Computed values

According to r²SCAN shifted to the HSE06 gap, Hf$_{2}$ON$_{2}$ (P1) has a refractive index at 589 nm in a direction 23° from the a axis of 2.55, a 589 nm refractive index along an indicatrix axis inclined at 66° to b of 2.56 and a refractive index at 589 nm at 23° to the c axis of 2.58.
At the r²SCAN+rVV10 shifted to the HSE06 gap level, RePCl$_{9}$ (P$\bar{1}$) shows a refractive index at 589 nm in a direction 23° from the a axis of 1.97, a refractive index at 589 nm at 28° to the c axis of 1.99 and a 589 nm refractive index along an indicatrix axis inclined at 24° to b of 2.03.
According to r²SCAN+rVV10 shifted to the HSE06 gap, TiK2GeS5 (Cmc21, orthorhombic) has a refractive index at 589 nm for light polarized along a of 2.67, a refractive index for 589 nm light polarised parallel to the b-axis of 2.52 and a real part of the refractive index for E ∥ c at 589 nm of 2.37.
According to r²SCAN shifted to the HSE06 gap with spin–orbit coupling, PbCs$_{2}$I$_{2}$Br$_{2}$ (I4/mmm) has a RI at 589 nm (polarization ⊥ c) of 2.14 and a real part of the refractive index for E ∥ c at 589 nm of 2.21.